r2SCAN+rVV10 run on Li3NpBr8 (C2/m) finished: in-plane effective mass of holes = 6.1 m_0, valence-band density-of-states effective mass = 8.5 m_0, valence band effective density of states Nv at 300 K = 6.2e+20 cm^-3, energy separation to the next valence band of the same spin = 0.00 eV, energy separation between the spin-up and spin-down valence-band maxima = 0.00 eV
r2SCAN+U+rVV10 run on MgCr2F12 (P-1) finished: in-plane effective mass of holes = 11 m_0, valence-band density-of-states effective mass = 9.1 m_0, valence band effective density of states Nv at 300 K = 6.9e+20 cm^-3, energy separation to the next valence band of the same spin = 0.01 eV, energy separation between the spin-up and spin-down valence-band maxima = 1.43 eV
r2SCAN+U run on U2I6Br (P1) finished: in-plane effective mass of holes = 19 m_0, valence-band density-of-states effective mass = 5.3 m_0, valence band effective density of states Nv at 300 K = 3.1e+20 cm^-3, energy separation to the next valence band of the same spin = 0.32 eV, energy separation between the spin-up and spin-down valence-band maxima = 1.05 eV
r2SCAN+U+rVV10 run on Co3CrO8 (C2/m) finished: in-plane effective mass of holes = 1.7 m_0, valence-band density-of-states effective mass = 5.7 m_0, valence band effective density of states Nv at 300 K = 3.4e+20 cm^-3, energy separation to the next valence band of the same spin = 0.04 eV, energy separation between the spin-up and spin-down valence-band maxima = 0.33 eV
r2SCAN+rVV10 run on USnTe4 (Cmc21) finished: in-plane effective mass of holes = 0.98 m_0, valence-band density-of-states effective mass = 1.0 m_0, valence band effective density of states Nv at 300 K = 2.7e+19 cm^-3, energy separation to the next valence band of the same spin = 0.00 eV, energy separation between the spin-up and spin-down valence-band maxima = 0.03 eV
r2SCAN+rVV10 run on C9H6CoN6O2 (C2/m) finished: in-plane effective mass of holes = 29 m_0, valence-band density-of-states effective mass = 11 m_0, valence band effective density of states Nv at 300 K = 8.8e+20 cm^-3, energy separation to the next valence band of the same spin = 0.00 eV, energy separation between the spin-up and spin-down valence-band maxima = 0.16 eV
r2SCAN+rVV10 run on platinic sulfate (Pt(SO4)2) (P21/c) finished: in-plane effective mass of holes = 5.1 m_0, valence-band density-of-states effective mass = 10 m_0, valence band effective density of states Nv at 300 K = 8.3e+20 cm^-3, energy separation to the next valence band of the same spin = 0.00 eV, energy separation between the spin-up and spin-down valence-band maxima = 0.06 eV
r2SCAN+U+rVV10 run on C4H8CoO7 (P-1) finished: in-plane effective mass of holes = 23 m_0, valence-band density-of-states effective mass = 12 m_0, valence band effective density of states Nv at 300 K = 1e+21 cm^-3, energy separation to the next valence band of the same spin = 0.14 eV, energy separation between the spin-up and spin-down valence-band maxima = 0.15 eV